DFT results

Cs2AgIrCl6 (Fm-3m), (110) surface, 10.7 Å film; optB88-vdW (remark: doubtful: it includes the strain energy of another functional's geometry); surface energy: 0.42 J/m2
YAgSe₂(001) surface (P4̄2₁m), 12.8 Å film; HSEsol (remark: doubtful: it includes the strain energy of another functional's geometry); surface energy: 0.51 J/m2
CsBiSTe(112̄0) surface (R3m), 13.0 Å film; PBEsol; surface energy: 0.27 J/m2
zircon-type lutetium vanadate(100) surface, 7.0 Å film; PBEsol; surface energy: 0.58 J/m2
MgNiSi(010) surface (Pnma), 4.0 Å film; r²SCAN; surface energy: 1.40 J/m2
Pd7SnGe2 (I4/mmm), (100) surface, 6.0 Å film; r²SCAN; surface energy: 1.28 J/m2
RuCo₃(101̄0) surface (P3̄m1), 4.4 Å film; SevenNet-0 (machine-learned potential); surface energy: 2.11 J/m2
Pd₅Ag₂(100) surface (C2/c), 12.3 Å film; HSE06 (remark: doubtful: it includes the strain energy of another functional's geometry); surface energy: 1.53 J/m2
zinc molybdenum oxide(110) surface (P2/c), 7.2 Å film; PET-OMAD-S (machine-learned potential); surface energy: 0.63 J/m2
La₂SbSe(112̄0) surface (R3̄m), 11.1 Å film; r²SCAN+SOC (remark: doubtful: it includes the strain energy of another functional's geometry); surface energy: 0.96 J/m2
ordered PbSe₀.₄Te₀.₆(100) surface (Immm), 6.7 Å film; CHGNet 0.3.0 (machine-learned potential) (remark: doubtful: the cells may differ in a second way, such as a distortion that only some of them made, so their differences needn't come from the stated change); surface energy: 0.20 J/m2
BaRhPdSb₂(100) surface (P4/nmm), 9.4 Å film; optB88-vdW (remark: doubtful: it includes the strain energy of another functional's geometry); surface energy: 0.87 J/m2